Zn2Au4YMg (R-3m) was studied in DFT (r2SCAN), where its density of states within about 0.2 eV of the Fermi level equals 0.356 states/eV per atom. Within DFT (PBEsol), the (100) surface of In6P5As (C2) (film thickness 18.8 Å) is found to have an ionization potential of 5.11 eV.